Calculated properties

MgO4SnZn2 [P-42m], -0.8% uniaxial strain along [001] by PBE+D3 (remark: doubtful) -> mean electron effective mass 0.40 electron masses
SnSi2 [I-4m2], -1.6% biaxial strain in the (110) plane by GGA-PBEsol -> calculated band gap 0.00 eV
hexagonal La2O3 [P-3m1] by TPSS (remark: doubtful) -> mean electron effective mass 1.31 electron masses
GeBiSbTe4, sheet by DFT-LDA (remark: doubtful: it includes the strain energy of another functional's geometry) -> formation energy -0.09 eV per atom